Simulation summary

At the PBEsol level, CsNa2TaSe4 [I-42m] shows a bulk modulus B0 of 19 GPa.